Computed values

Ag₂CsTe₂ (P4/nmm, No. 129)
functional: r2SCAN
computed Eg: 0.00 eV

CsF₄Gd (Pmma, No. 51)
functional: HSE06
computed Eg: 7.97 eV

Ga₅O₁₂Y₃ (Ia3̄d, No. 230)
functional: r2SCAN
elastic shear modulus: 90 GPa
elastic modulus: 230 GPa
observed: shear modulus = 92 GPa (garnet, single crystal, average from measured elastic constants, Brillouin scattering), Young's modulus = 235 GPa (garnet, single crystal, average from measured elastic constants, Brillouin scattering)

GaO₃Sc (Pnma, No. 62)
functional: r2SCAN
optical permittivity ε_opt: 4.50
frequency of the softest optical mode at the Brillouin-zone center: 98 cm^-1
highest phonon frequency at Γ with the non-analytical term correction: 743 cm^-1

rhombohedral Sb₂Te₃ (R3̄m, No. 166)
functional: optB88-vdW
enthalpy of formation: -0.11 eV atom⁻¹
observed: formation enthalpy = -56.5 kJ/mol, or -0.117 eV/atom (rhombohedral, 298 K)

Te₂W (R3m, No. 160)
functional: r2SCAN+D4
enthalpy of formation: -0.08 eV atom⁻¹
observed: Te2W (Pmn21): formation enthalpy = -38 kJ/mol (single crystal, 298.15 K, fluorine combustion calorimetry)

ZrVGe (I4/mmm)
functional: r2SCAN
cell volume per atom: 17.1 Å³/atom

AgCuCdGaS4 (I-4)
functional: r2SCAN
cell volume per atom: 21.3 Å³/atom

Ca₂Ni₁₃Sr₂ (R3̄m, No. 166)
functional: r2SCAN
remark: the magnetic order is undecided
maximum local moment m_max: 0.58 Bohr magnetons
magnetisation μ0M: 0.00 T
magnitude of the spin polarisation P at the Fermi energy: 0.00 %
min(E_non-FM) − EFM: 0.0 meV per magnetic atom

TlAg47S24 (Pm), (101) surface, another cut
functional: r2SCAN
specific surface energy: 0.26 J/m2

NiRhTa₆ (321) (Pm3̄, No. 200), spin polarization neglected
functional: r2SCAN
electron work function: 4.04 eV

La₂NP (R3̄m, No. 166)
functional: HSEsol
computed Eg: 0.00 eV